DFT results

1. NiAs-type MgSe (space group P63/mmc): r²SCAN density 4.173 g/cm³, mean distance to the nearest neighbour 2.739 Å, lattice constant a 3.846 Å, lattice constant c 6.416 Å, shortest distance from Mg to another atom 2.739 Å; vs expt.: MgSe (rock salt, Fm-3m): density 4.21 g/cm³
2. LiIBr2 (space group P63/mmc): r²SCAN density 3.866 g/cm³, mean distance to the nearest neighbour 2.742 Å, lattice constant a 4.225 Å, lattice constant c 16.32 Å, mean distance from the Li site to its 6 nearest neighbours 2.790 Å